Computed values

[GGA-PBEsol] hcp lutecium, (11-20) face, slab thickness = 5.3 Å (remark: doubtful: it includes the strain energy of another functional's geometry): surface energy per unit area = 1.25 J/m²